P on C's site in C (space group Fd-3m) was studied in DD-RSH-CAM (remark: a further charge may be stable; this method missed its lab check), where its highest stable defect charge state equals 1 e and its lowest value of q among the stable charge states equals 0.00 e.
Within PBEsol, wurtzite-type GaN with lithium substituted on 2.08% and zirconium on 4.17% of the cation sites (stress-free, one quasi-random Ga45Zr2LiN48 cell) (remark: not checked against measurements) is found to have an electromechanical coupling coefficient k_t² of 2.3 %.
Within ωB97M-V//ωB97X-D3(BJ), the gas-phase dissociative ionization e⁻ + AlEt2Cl → AlEt2⁺ + Cl + 2 e⁻ (remark: not checked against measurements) is found to have a thermochemical reaction threshold ΔE(0 K) of 11.27 eV.
The reaction N-[C2H6ClSi]* + MoCl5 → N-MoCl4* + [C2H6ClSi]Cl at a full inhibitor layer of dichlorodimethylsilane (bound by SiMe2Cl2 + H* → SiC2H6Cl* + HCl; 2.6 per nm²), less one molecule per cell, on amorphous Si3N4, surface groups: 4.3 NH2/nm² + 4.3 NH/nm² (1.16 nm² cell) was studied in optB88-vdW//r²SCAN+rVV10 (remark: not checked against measurements; a structure isn't fully relaxed; from a constrained structure, not a true saddle; its edge-sharing tetrahedra may be unusually reactive; one patch of a glass that a learned potential made; the slab has a lower form), where its ΔE_TS (vs. separated reactants) equals 3.06 eV and its activation barrier from the adsorbed state equals 4.36 eV.
Within harmonic transition-state theory on r²SCAN+rVV10//rev-vdW-DF2, the elementary step *SiI3OC(CH3)(CHC(CH3)(O)) → *acac + *SiI3 over RuSi(110) (CsCl-type, Ru/Si-terminated) (acac: acetylacetonate) (remark: the same calculation in rev-vdW-DF2 missed its lab check on barriers; a lower, chelated state may have been missed; it probably has a faster way to split; only an estimate, as no saddle converged) is found to have a log10(k_1/s⁻¹), forward step, T = 200 °C of 5.6, a log10(k_1/s⁻¹), forward step, T = 300 °C of 6.7 and a log10(k_1/s⁻¹), forward step, T = 400 °C of 7.6.
The point defect N_i in cubic In2O3 (charge +1, spin 1, about C1 symmetry, nucleus: O with 4 In at 2.17 to 2.23 Å, 2.72 Å from the atom with the most spin) was studied in r²SCAN on HSE06 geometries (remark: the sign means little, as η is near 1), where its oxygen-17 quadrupole coupling constant (QCC) equals -1.37 MHz.
Within transition-state theory on ωB97M-V//r²SCAN+rVV10, H2O adsorbed on a full inhibitor layer of butanal (bound by butanal + H* → C4H9O*; 3.0 per nm²) on hydroxylated (-111) surface of monoclinic ZrO2, with 4.5 bridging OH groups per nm² (1.33 nm² cell) (remark: r2SCAN+rVV10 missed its lab check on layers' densities and losses) is found to have an Arrhenius activation energy E_a,des for desorption of the intact molecule, T = 250 °C of 1.22 eV, a decadic logarithm of the molecular desorption rate constant in s⁻¹ at 150 °C of 2.3, a decadic logarithm of the molecular desorption rate constant in s⁻¹ at 250 °C of 5.1, a decadic logarithm of the molecular desorption rate constant in s⁻¹ at 350 °C of 6.9 and a decadic logarithm of the molecular desorption rate constant in s⁻¹ at 450 °C of 8.3.
Within scalar-relativistic r²SCAN, a pair of neutral Rb and Re atoms in vacuum (lowest electronic state found, head-on collision, by centre-of-mass energy) (remark: not checked against measurements) is found to have a minimum interatomic separation R_min in a collision at 300 eV of 0.941 Å, a minimum interatomic separation R_min in a collision at 1000 eV of 0.694 Å and a minimum interatomic separation R_min in a collision at 3000 eV of 0.512 Å.